CsMg₄SbAs₂ (P4/mmm) (-1% biaxial strain in the (100) plane) was studied in r²SCAN, where its hole mass (harmonic mean over directions) equals 1.337 m_e, its energy relative to the unstrained cell equals 1.262 meV/atom and its mean in-plane stress, positive in tension equals -0.680 GPa.
NaSr₂Fe₂N₃ (C2/c) (-4.5% uniaxial strain along [100]) was studied in r²SCAN (remark: doubtful), where its hole mass (harmonic mean over directions) equals 1.224 m_e.
Mg₂Hg₃ZnS₆ (P3m1) was studied in PBEsol, where its hole mass (harmonic mean over directions) equals 0.266 m_e.
ordered AlSe₀.₅S₀.₅ (P2/m) was studied in LDA (remark: doubtful), where its hole mass (harmonic mean over directions) equals 0.736 m_e.
Within r²SCAN, Ac₂Sc₄O₈IBr (I4/mmm) is found to have a hole mass (harmonic mean over directions) of 1.565 m_e.
Within PBEsol, Y₄Ag₄Se₃STe₄ (Pm) (+1.8% shear strain between [001] and [010]) is found to have a hole mass (harmonic mean over directions) of 0.643 m_e, an energy relative to the unstrained cell of 0.509 meV/atom and a shear stress of 0.347 GPa.
CsCl-type CsBr (Pm3̄m) (-2.4% biaxial strain in the (110) plane, other dimensions held) was studied in EV93 (remark: doubtful), where its hole mass (harmonic mean over directions) equals 1.418 m_e.
Pb₂Mg₂SSe₃ (P4mm) was studied in PBEsol, where its hole mass (harmonic mean over directions) equals 0.319 m_e.
Within LDA, C₇H₇IN₂O (P1̄) (remark: doubtful) is found to have a hole mass (harmonic mean over directions) of 2.930 m_e.
YLuO₃ (R3̄c) was studied in SCAN, where its hole mass (harmonic mean over directions) equals 0.893 m_e.
BaYLiTe₃ (P2₁/m) was studied in AM05 (remark: doubtful), where its hole mass (harmonic mean over directions) equals 0.623 m_e.
BaSrSnS₄ (P2₁/m) was studied in r²SCAN, where its hole mass (harmonic mean over directions) equals 0.687 m_e.
Within HSEsol, BaAl₂Ga₂O₇ (P6₃/m) (at 4.5 GPa) (remark: doubtful) is found to have a hole mass (harmonic mean over directions) of 2.042 m_e.
RbSrRhF₆ (F4̄3m) was studied in PBEsol (remark: doubtful), where its hole mass (harmonic mean over directions) equals 5.141 m_e.
Within revTPSS, Al2TaNbO8 (Cm) (-1% biaxial strain in the (100) plane) is found to have a hole mass (harmonic mean over directions) of 2.809 m_e.
Within rVV10, C₃S₈ (P1̄) (at 1 GPa) is found to have a hole mass (harmonic mean over directions) of 1.107 m_e.
Within r²SCAN, Rb₂LiAsF₆ (Fm3̄m) (remark: doubtful) is found to have a hole mass (harmonic mean over directions) of 2.602 m_e.
MgHgS2 (C2/c) was studied in SCAN+rVV10, where its hole mass (harmonic mean over directions) equals 0.800 m_e.
Within TASK, NaSnCl₃ (Cm) (remark: doubtful) is found to have a hole mass (harmonic mean over directions) of 1.306 m_e.
Within r²SCAN, La3CuSnSe7 (P63) is found to have a hole mass (harmonic mean over directions) of 0.939 m_e.
Within AM05+U, RbKZnS (F4̄3m) is found to have a hole mass (harmonic mean over directions) of 0.706 m_e, a shear modulus (Hill average) of 8.27 GPa, a Young's modulus (Hill average) of 21.27 GPa, an elastic constant C11 of 26.01 GPa and an elastic constant C12 of 11.89 GPa.
Within r2SCAN+D3(BJ), C4H4I2ZnN2 (C2/c) (on the lattice of C4H4I2HgN2) is found to have a hole mass (harmonic mean over directions) of 0.836 m_e.
Within SCAN+rVV10, C9H11ClN2O (P-1) (remark: doubtful) is found to have a hole mass (harmonic mean over directions) of 1.906 m_e.
CaGeAs₂ (I4̄2d) was studied in r²SCAN, where its hole mass (harmonic mean over directions) equals 0.282 m_e.